Crystal; Symmetry; Method; Remark; Enthalpy of mixing ΔH_mix from the P-43m end members Cd3ZnTe4 and Cd3ZnSe4 [meV/atom]
Cd3 Se2 Te2 Zn1; Cmm2; SCAN; doubtful: it includes the strain energy of another functional's geometry; 16.36